Simulation summary

1. Mg4ZnCdO6 (C2/m): vdW-DF2 energy of formation -2.50 eV per atom